oxygen-deficient Al-doped rutile TiO2 (2 Ti-site Al and 1 O vacancy in 8 f.u.) ((110) film held at 50% of the full epitaxial strain for a MoO2 substrate, most favorable configuration found, Cm (No. 8), ideal rutile coordinate system with a ≤ b) was studied in PBEsol on r2SCAN+rVV10 geometries (remark: this method missed its lab check), where its optical permittivity along a equals 5.54, its optical permittivity along b equals 5.54 and its optical permittivity along c equals 6.60.

Within rev-vdW-DF2, the reaction Rh(acac)(cod)(g) + 63/4 O2(g) → Rh(s) + 11 CO2(g) + 2 CO(g) + 19/2 H2O(g) (acac: acetylacetonate, cod: 1,5-cyclooctadiene) (remark: this method missed its lab check, putting depositions too far uphill) is found to have an electronic reaction energy of -62.62 eV, a reaction free energy with each gas at 1 bar (200 °C) of -66.48 eV, a reaction free energy with each gas at 1 bar (300 °C) of -67.31 eV and a reaction free energy with each gas at 1 bar (400 °C) of -68.15 eV.

a vacuum-separated HfO2 (112) slab containing 8 cation planes and constructed from the tetragonal structure (space group P42/nmc) (reference cell for hkl: 3.6 × 3.6 × 5.2 Å, adsorbate loading per face: 1 HCl per 36 Å²) was studied in r2SCAN+rVV10 (remark: not checked against measurements; it may have no barrier to the lower form; only metastable), where its mean bond length of Cl bound to 1 cation (at the surface) equals 2.39 Å, its mean Bader charge of Cl bound to 1 cation (at the surface) equals -0.65 e, its mean bond length of O bound to 3 cations (at the surface) equals 2.08 Å, its mean Bader charge of O bound to 3 cations (at the surface) equals -1.29 e, its mean bond length of OH bound to 1 cation (at the surface) equals 1.90 Å and its mean Bader charge of OH bound to 1 cation (at the surface) equals -0.60 e.

Within LC-ωPBE-D3(BJ)/SMD//B3LYP-D4, the breaking of the Ge-Si bond in a cluster model of SiGe, Ge(SiH3)(OH)2-SiH3, on reaction with HF2⁻ in the aqueous phase (no further explicit waters, etchant at 1 mol/L, associative path) (remark: this method missed its lab check; the change with temperature is unreliable; with so few waters the separated reactants lie too high, so the etchant seems too reactive; ωB97M-V's barriers for Ge and SiGe are far above those from measured etch rates) is found to have a log10 of the Eyring rate per bond in s⁻¹ (80 °C, 1 mol/L of etchant) of -8.3.

An In atom (bonded to 5 O at 2.09 to 2.23 Å) in amorphous InGaZnO_x (In/Ga/Zn molar ratio 10/1/1) (non-defective cell, melt-quench realization 4) was studied in HSE06 on r2SCAN geometries (remark: such values missed their lab check, which had only other elements; a learned potential made the glass; the sign means little, as η is near 1), where its quadrupole coupling C_Q of ¹¹⁵In equals 138 MHz.

Within r2SCAN ΔSCF, interstitial Al in wurtzite AlN (space group P63mc) (charge +1, atom: N with 5 Al at 1.91 to 2.13 Å, 1.9 Å from the defect) (remark: such values missed their lab check) is found to have a core-level N 1s binding-energy shift (relative to the perfect crystal) of 1.30 eV, an initial-state part of the N 1s shift (relative to the perfect crystal) of 1.59 eV and a final-state (screening) part of the N 1s shift (relative to the perfect crystal) of -0.29 eV.

the gas-phase ion-pair formation e⁻ + RhOF → RhO⁺ + F⁻ + e⁻ was studied in ωB97M-V//ωB97X-D3(BJ) (remark: not checked against measurements), where its thermochemical threshold energy at 0 K equals 9.38 eV.

amorphous indium gallium zinc oxide (In:Ga:Zn = 1:3:6 in atomic ratio) with interstitial oxygen (E_F = E_c, μ = ½E(O2), O_a–O_b peroxo species when q = 0, r(O_a–Zn) = 1.96, 1.98 Å, r(O_b–Zn) = 2.01, 2.07 Å) was studied in HSE (remark: a learned potential made the glass; not checked against measurements, and a related check on crystals missed; one site in one model; includes a lasting rearrangement of the glass), where its formation energy (charge 0) equals 0.81 eV.